DFT results

The (100) face of ordered Ga₀.₂₅Al₀.₇₅Sb [P-43m] (terminated by half a layer of GaAl over 2 Sb) was studied in r2SCAN+rVV10, where its computed surface electronic gap equals 0.77 eV.

Within r2SCAN+U+rVV10, the (001) face of K₂CoCl₄ [P2₁/c] (terminated by K over Cl) is found to have a computed surface electronic gap of 3.57 eV.

Within r2SCAN+U, the (110) face of CuNiCr₂O₈ [C2/m] (terminated by O over Cr and 3 O) is found to have a computed surface electronic gap of 0.52 eV.

The (001) face of VF₅ [Pnma] (terminated by F over F and 2 F) was studied in r2SCAN+rVV10, where its computed surface electronic gap equals 3.27 eV.

Within r2SCAN+rVV10, the (101) face of ordered GaSb₀.₇₅As₀.₂₅ [I-42m] (terminated by half a layer of As over Ga) is found to have a computed surface electronic gap of 0.51 eV.

The (10-14) surface of La2OSeF2 [R-3m] (ending in F over La) was studied in r2SCAN meta-GGA, where its computed surface electronic gap equals 2.94 eV.

Within r2SCAN+rVV10, the (10-2) surface of C8H8Cu2N8 [P21/c] (ending in N (out of CNH) over CH (out of CNH) and H) is found to have a computed surface electronic gap of 2.26 eV.

The (100) face of SrVO₂(PO₄) [P2₁/c] (terminated by O over O and VP) was studied in r2SCAN meta-GGA, where its computed surface electronic gap equals 2.29 eV.

The (10-11) surface of CuHPO4 [R-3] (ending in CuHO2 over O and O) was studied in r2SCAN meta-GGA, where its computed surface electronic gap equals 0.67 eV.

The (011) surface of Gd2Cu(SO4)2(TeO3)2 [P-1] (ending in half a plane of O over O, half a plane of S, O, half a plane of O and Gd) was studied in r2SCAN meta-GGA, where its computed surface electronic gap equals 1.72 eV.

Within r2SCAN meta-GGA, the (010) surface of CaBiVO5 [Pbca] (ending in O over Ca) is found to have a computed surface electronic gap of 3.21 eV.

The (150) face of layered perovskite Sr₂Nb₂O₇ [Cmc2₁] (terminated by SrO₂ over Nb) was studied in r2SCAN meta-GGA, where its computed surface electronic gap equals 2.73 eV.